Calculated properties

When MgBeTe<sub>2</sub>(110) [I-42d, no. 122] (Te-terminated, with MgBe beneath, from the bulk band edges) is calculated with HSE06, the conduction band minimum below the vacuum level is 3.06 eV. When the point defect Zn<sub>Hg</sub> in Hg<sub>2</sub>ZnTe<sub>3</sub> [Cc, no. 9] (under growth conditions most conducive to the defect, on the 4a site at (0.0, 0.26, 0.5)) is calculated with r2SCAN+rVV10 with HSE06 band edges, the formation energy with the Fermi level at midgap is 0.07 eV. When the point defect Vac<sub>Ta</sub> in LiTaO<sub>2</sub> [P6<sub>3</sub>/mmc, no. 194] is calculated with r2SCAN with HSE06 band edges, the FWHM at 300 K of the luminescence from electron capture by a centre of charge -1 is 0.42 eV. When Ga<sub>2</sub>GeO<sub>5</sub>(011) [Pnnm, no. 58] (O-terminated, with GaO<sub>2</sub> beneath, from the bulk band edges) is calculated with HSE06, the VBM depth below vacuum is 8.72 eV.